First-principles data

[DFT-PBEsol] InGa₂N₂Bi [P3m1]: formation energy = -0.1 eV atom⁻¹
[DFT (LDA)] FeCoNi [P3m1]: theoretical electronic band gap = 0.0 eV
[DFT-PBEsol] vacancy-ordered double perovskite K₂PtBr₆ (remark: doubtful): hole effective mass (harmonic mean over directions) = 1.007 m0
[PET-OMAD-S (machine-learned potential)] LaBiSc₂O₆ [P3m1], pressurized to 7.5 GPa (remark: doubtful: it relaxed to a cell whose proportions differ from the given one's by over 8%): volume = 13 Å3/atom
[PET-OMat-S (machine-learned potential)] WMoS₄, isolated sheet: formation energy = -0.9 eV atom⁻¹
[DFT-PBEsol] CSn₂SiO₈ [P3m1]: volume = 20 Å3/atom
[GFN1-xTB (tight binding)] InGa2P3 [I-4m2], +2.25% shear strain between [100] and [001]: energy difference ΔE with respect to the unstrained lattice = 1.669 meV/atom, shear stress = 1.021 GPa
[MACE-MPA-0 (machine-learned potential)] Ni₂AgCuIn₂ [Amm2]: formation energy = 0.0 eV atom⁻¹
[DFT-PBE] InGa₅P₃As₃ [P3m1], pressurized to 3 GPa: theoretical electronic band gap = 0.7 eV
[DFT (r2SCAN)] K2ZnCrF7 [Imma]: magnetic moment per atom = 0.3 μB/atom
[rigid-ion Morse (force field)] MgZnSc₄O₈ [F4̄3m]: bulk modulus K = 163 GPa
[DFT (r2SCAN)] Al₂NP [R3m], +0.5% axial strain in the [11̄00] direction (remark: without LO-TO splitting): highest phonon wavenumber at q = 0 (without LO–TO splitting) = 662 cm-1
[DFT-PBE] PtSSe, isolated sheet, in-plane εxx = εyy = +3%: ⟨dNN⟩ = 2.463 Å, thickness between the outermost atoms = 2.509 Å, minimum first-shell distance around Pt = 2.429 Å, longest Pt–X distance (X = first-shell neighbor) = 2.548 Å
[PBE+D3(BJ)] Ta3NbS7Se [P3m1]: elastic stiffness coefficient c44 = 19.74 GPa
[optB88-vdW] PbBr₂, isolated sheet: electron effective mass m* = 0.37 m0
[DFT-PBE] Zn₂SSe [R3m], +0.75% axial strain in the [11̄00] direction: theoretical minimum vertical band gap = 1.334 eV